Simulation summary

Within spin-polarized r²SCAN+rVV10 on geometries relaxed without spin, (001)-oriented monoclinic P21/c HfO$_2$ between two O-ended IrO$_2$(100) electrodes, short-circuited (8 cation planes thick, clamped to the polar phase's lattice, twofold axis a along the polar phase's long axis, rutile IrO2 strained to fit the film, abrupt single-domain model) (remark: not checked against measurements; the electrode is strained by up to 5.1%; an electrode reconstructed; the reference film became distorted at an interface) is found to have an energy relative to the same capacitor with the film in the polar phase of 1 meV per formula unit. a tetragonal P42/nmc ZrO$_2$ (100) film sandwiched between Pt(110) electrodes under short-circuit conditions (8 cation planes, clamped to the polar-phase lattice, pseudocubic indexing, fourfold axis in-plane along the polar phase's long axis, fcc platinum electrodes lattice-matched to the film, ideally abrupt, monodomain) was studied in PBEsol on r²SCAN+rVV10 geometries (remark: not checked against measurements; the electrode is strained by up to 5.3%; an electrode reconstructed; an electrode reconstructed in the reference capacitor), where its energy relative to the same capacitor with the film in the polar phase equals 35 meV per formula unit and its combined interface and field term in the energy relative to the polar-film capacitor equals -0.01 J/m².